{"compound": "tantalum- and nitrogen-doped tetragonal HfO2 (space group P42/nmc) with Ta on 12.5% of the cation sites and N on 6.25% of the anion sites", "system": "zero stress, one Hf28Ta4O60N4 special quasirandom structure (SQS)", "method": "HSE06", "remark": "not checked against measurements; the tetragonal cell is distorted, and is tetragonal only on average", "shortest axis of the pseudocubic unit cell [Å]": 5.076, "length of the middle pseudocubic axis [Å]": 5.079, "longest edge of the pseudocubic cell [Å]": 5.229}
{"compound": "tetragonal (P42/nmc) phase of ZrO2 doped with Ga on 6.25% of cation sites, with 1.56% of the O sites vacant for charge compensation", "system": "+1% biaxial strain relative to the polar phase's (111) plane, lowest-energy orientation for this phase, one Zr30Ga2O63 SQS cell", "method": "r²SCAN", "remark": "not checked against measurements", "shortest axis of the pseudocubic unit cell [Å]": 5.097, "length of the middle pseudocubic axis [Å]": 5.099, "longest edge of the pseudocubic cell [Å]": 5.243}
{"compound": "antipolar orthorhombic (Pbca) Hf0.5Zr0.5O2 doped with 3.12 cat.% Ca, charge-compensated by oxygen vacancies on 1.56% of the O sites", "system": "+3% biaxial strain relative to the polar phase's (111) plane, lowest-energy orientation for this phase, one Zr16Hf15CaO63 SQS cell", "method": "LDA", "remark": "not checked against measurements", "shortest axis of the pseudocubic unit cell [Å]": 5.054, "length of the middle pseudocubic axis [Å]": 5.089, "longest edge of the pseudocubic cell [Å]": 5.265}
{"compound": "tetragonal (P42/nmc) HfO2 with Si on 3.12% of the cation sites", "system": "stress-free, one quasi-random Hf31SiO64 cell", "method": "LDA", "remark": "not checked against measurements", "shortest axis of the pseudocubic unit cell [Å]": 4.999, "length of the middle pseudocubic axis [Å]": 4.999, "longest edge of the pseudocubic cell [Å]": 5.090}
{"compound": "antipolar Pbca HfO2 with a cation-site Si fraction of 3.12% and an uncompensated O-site vacancy fraction of 1.56%", "system": "zero stress, one Hf31SiO63 special quasirandom structure (SQS)", "method": "r²SCAN+rVV10", "remark": "not checked against measurements", "shortest axis of the pseudocubic unit cell [Å]": 4.985, "length of the middle pseudocubic axis [Å]": 5.057, "longest edge of the pseudocubic cell [Å]": 5.224}
{"compound": "lanthanum- and fluorine-doped tetragonal ZrO2 (space group P42/nmc) with La on 6.25% of the cation sites and F on 3.12% of the anion sites", "system": "zero stress, one Zr30La2O62F2 special quasirandom structure (SQS)", "method": "r²SCAN", "remark": "not checked against measurements", "shortest axis of the pseudocubic unit cell [Å]": 5.132, "length of the middle pseudocubic axis [Å]": 5.148, "longest edge of the pseudocubic cell [Å]": 5.262}
{"compound": "antipolar orthorhombic (Pbca) HfO2 doped with 6.25 cat.% Al, charge-compensated by oxygen vacancies on 1.56% of the O sites", "system": "-2% biaxial strain relative to the polar phase's (001) plane, lowest-energy orientation for this phase, one Hf30Al2O63 SQS cell", "method": "r²SCAN+rVV10", "remark": "not checked against measurements", "shortest axis of the pseudocubic unit cell [Å]": 4.898, "length of the middle pseudocubic axis [Å]": 5.118, "longest edge of the pseudocubic cell [Å]": 5.193}
{"compound": "t-HfO2 (space group P42/nmc) co-doped with 12.5% Y and 6.25% Ce on cation sites plus 3.12% compensating V_O per O site", "system": "zero stress, one Hf26Y4Ce2O62 special quasirandom structure (SQS)", "method": "HSE06", "remark": "not checked against measurements; the tetragonal cell is distorted, and is tetragonal only on average", "shortest axis of the pseudocubic unit cell [Å]": 5.122, "length of the middle pseudocubic axis [Å]": 5.145, "longest edge of the pseudocubic cell [Å]": 5.209}
{"compound": "O-deficient Si-doped monoclinic Hf0.5Zr0.5O2 (P21/c), 6.25% of cations replaced by Si and 1.56% of O sites vacant without charge compensation", "system": "zero stress, one Hf15Zr15Si2O63 special quasirandom structure (SQS)", "method": "HSE06", "remark": "not checked against measurements", "shortest axis of the pseudocubic unit cell [Å]": 5.111, "length of the middle pseudocubic axis [Å]": 5.133, "longest edge of the pseudocubic cell [Å]": 5.345}
{"compound": "tetragonal (P42/nmc) HfO2 with La on 6.25% of the cation sites and compensating vacancies on 1.56% of the O sites", "system": "clamped to the polar phase's (111) plane at 0% biaxial strain, in its own lowest orientation, one quasi-random Hf30La2O63 cell", "method": "r²SCAN", "remark": "not checked against measurements; the tetragonal cell is distorted, and is tetragonal only on average", "shortest axis of the pseudocubic unit cell [Å]": 5.127, "length of the middle pseudocubic axis [Å]": 5.129, "longest edge of the pseudocubic cell [Å]": 5.180}
{"compound": "antipolar orthorhombic (Pbca) Hf0.5Zr0.5O2 with Ge on 6.25% of the cation sites", "system": "clamped to the polar phase's (111) plane at +3% biaxial strain, in its own lowest orientation, one quasi-random Hf15Zr15Ge2O64 cell", "method": "LDA", "remark": "not checked against measurements", "shortest axis of the pseudocubic unit cell [Å]": 5.029, "length of the middle pseudocubic axis [Å]": 5.058, "longest edge of the pseudocubic cell [Å]": 5.242}
{"compound": "antipolar Pbca phase of Hf0.5Zr0.5O2 with 18.8% Ge substitution on the cation sublattice", "system": "zero stress, one Hf13Zr13Ge6O64 special quasirandom structure (SQS)", "method": "PBEsol", "remark": "not checked against measurements", "shortest axis of the pseudocubic unit cell [Å]": 4.987, "length of the middle pseudocubic axis [Å]": 5.046, "longest edge of the pseudocubic cell [Å]": 5.159}
{"compound": "antipolar Pbca phase of ZrO2 with 6.25% Ti substitution on the cation sublattice", "system": "0% biaxial strain relative to the polar phase's (111) plane, lowest-energy orientation for this phase, one Zr30Ti2O64 SQS cell", "method": "r²SCAN", "remark": "not checked against measurements", "shortest axis of the pseudocubic unit cell [Å]": 5.033, "length of the middle pseudocubic axis [Å]": 5.086, "longest edge of the pseudocubic cell [Å]": 5.266}
{"compound": "antipolar orthorhombic (Pbca) ZrO2 with Al on 12.5% of the cation sites and compensating vacancies on 3.12% of the O sites", "system": "stress-free, one quasi-random Zr28Al4O62 cell", "method": "r²SCAN+rVV10", "remark": "not checked against measurements", "shortest axis of the pseudocubic unit cell [Å]": 5.014, "length of the middle pseudocubic axis [Å]": 5.064, "longest edge of the pseudocubic cell [Å]": 5.178}
{"compound": "monoclinic (P21/c) Hf0.5Zr0.5O2 with Ge on 3.12% of the cation sites and uncompensated vacancies on 1.56% of the O sites", "system": "stress-free, one quasi-random Zr16Hf15GeO63 cell", "method": "r²SCAN+rVV10", "remark": "not checked against measurements", "shortest axis of the pseudocubic unit cell [Å]": 5.104, "length of the middle pseudocubic axis [Å]": 5.215, "longest edge of the pseudocubic cell [Å]": 5.281}
{"compound": "Ce-doped tetragonal ZrO2 (P42/nmc) with 12.5% of the cation sites substituted", "system": "0% biaxial strain relative to the polar phase's (001) plane, lowest-energy orientation for this phase, one Zr28Ce4O64 SQS cell", "method": "r²SCAN+rVV10", "remark": "not checked against measurements", "shortest axis of the pseudocubic unit cell [Å]": 5.112, "length of the middle pseudocubic axis [Å]": 5.120, "longest edge of the pseudocubic cell [Å]": 5.307}